Calculated properties

When electrons in Mg3Al2N4 (C2/c) is calculated with HSE06 + SOC, the (S²σ/τ)_max at T = 300 K is 2.2 ×10¹⁰ W/(m K² s), the (S²σ/τ)_max at T = 600 K is 6.1 ×10¹⁰ W/(m K² s) and the (S²σ/τ)_max at T = 900 K is 11 ×10¹⁰ W/(m K² s).